Calculated properties

According to a collision-limit estimate on CCSD(T)//PBE0-D3(BJ), the gas-phase reaction GaH2Me → GaH2 + Me (remark: not checked against measurements) has an upper bound on log10(k∞/s⁻¹) at 200 °C of -17.8, an upper bound on log10(k∞/s⁻¹) at 300 °C of -11.6 and an upper bound on log10(k∞/s⁻¹) at 400 °C of -7.3.

At the r2SCAN+rVV10 level, the band of the antisymmetric Al-N stretch of NH bonded to three Al (one mode per cell) at the reacting site before the step N-H* + MoO2Cl2 → N-MoO2Cl* + HCl on saturated AlN(101̄0) with one Al–NH₂ bond per topmost Al and one N–H bond per topmost N (0.9 nm² cell) shows a mean internuclear distance r of the bonds taking part in the stretch of 1.896 Å and a Cartesian interatomic force constant along the bond of 8.9 eV/Å².

At the r2SCAN+rVV10 level, Si(111):OH (1 ML OH on the top Si atoms) after substitution of 7.8 OH nm⁻² by F (1.15 nm² cell) (remark: from a provisional projection) shows a mean ICOHP per F–Si bond, added F with 1 Si neighbours of -8.14 eV and a mean ICOBI per F–Si bond, added F with 1 Si neighbours of 0.67.

At the rev-vdW-DF2 level, Rh(hfac)(CO)2 adsorbed on Rh(111) precovered with 23.5 B per nm² (1.57 nm² cell, hfac: hexafluoroacetylacetonate) (remark: the surface itself rearranges; the layer has a lower arrangement that the search missed; the search may have missed a lower arrangement of the layer) shows a net adsorbate charge (Bader partitioning of the electron density) of -2.26 e, a ΔΦ (after minus before adsorption) of 0.32 eV and a highest harmonic vibrational frequency of the adsorbate of 2968 cm⁻¹.

According to ωB97M-V/SMD//B3LYP-D4, the aqueous cleavage of the Ti-N bond of TiF3-NH2 (a cluster model of the oxidised surface of a nitride of Ti) by H3PO4 (3 further explicit waters, etchant at 1 mol/L, a path on which the metal first binds the new group) (remark: this method missed its lab check; includes the metal's uptake of water; the metal may hold too few waters) has a Gibbs free energy of the product complex relative to the separated reactants at 25 °C of -136.6 kJ/mol.

At the G0W0@r2SCAN + r2SCAN+rVV10 relaxation energies level, Cd replacing Mo in 2H-MoSe₂ (remark: a charge may not be stable; not converged with the cell's size; not checked against measurements) shows an ε(0/+1) − E_v of 0.09 eV and an ε(−1/0) − E_v of 0.24 eV.

According to r2SCAN on HSE06 geometries, the In–N complex (In_{Hf}–N_{O}) in monoclinic HfO₂ in P2₁/c (charge +3, spin 1/2, on the O site with 3 Hf at a mean 2.08 Å, about C1 symmetry) has an integrated spin density summed over all Hf sites of 0.02 electrons, an integrated spin density summed over all In sites of 0.00 electrons, an integrated spin density summed over all N sites of 0.64 electrons and an integrated spin density summed over all O sites of 0.34 electrons.

At the HSE06 on r2SCAN geometries level, an O atom (bonded to 2 In and 1 Ga at 1.89 to 2.13 Å) in amorphous ternary oxide containing indium and gallium in a mole ratio of 1 to 2 (defect-free, quenched sample 7) (remark: such values missed their lab check; a learned potential made the glass) shows an oxygen-17 quadrupolar coupling C_Q of 5.74 MHz.